{"formula": "Li6SbAs", "sg": "Amm2", "xc": "PBEsol", "mean bond length at the As site for 11-fold coordination [Å]": 2.758}